Calculated properties

When C2H2N4O12 [P21/c] (-2.4% biaxial strain in the (010) plane) is calculated with HSE06+D3(BJ), the calculated electronic band gap is 5.88 eV.
We ran HSE06 on Cr1 Hf2 Zn1 [P4/mmm, tetragonal] and found that its calculated electronic band gap is 0.00 eV.
We ran PBEsol on Mg5 Ta3 Zr1 [C2/m, monoclinic] (ordered, space group C2/m, 50% unlike pairs) and found that its calculated electronic band gap is 0.00 eV.
We ran HSE06 on Si1 Sn2 Ti3 Zr3 [P-62m, hexagonal] and found that its calculated electronic band gap is 0.00 eV.